clean (111)B surface of GaAs with 2×2 reconstruction, reaction Ga(C2H5)3(g) → Ga(C2H5)2* + C2H5* (dissociative adsorption) at two atoms of one trimer (bare As and bare As), 1.66 nm² simulation cell
functional: r2SCAN+rVV10
R(Ga-As) in the transition-state geometry, new bond: 2.60 angstrom
R(C-As) in the transition-state geometry, new bond: 2.39 angstrom
TS bond length of the Ga–C bond that is cleaved: 2.36 angstrom
lower bound on ν‡ (imaginary mode, absolute value): 141 cm^-1